First-principles data

Si in place of Al or Ga at the interface of AlN on GaN(0001), 0.71×10¹⁴ per cm² by r²SCAN => segregation energy (from the interior of GaN) 0.31 eV, segregation energy (from the interior of AlN) -0.23 eV
YZn on ZnSe(110) by r2SCAN with HSE06 band edges (remark: this method failed its lab check) => electron barrier 0.15 eV, hole barrier 2.14 eV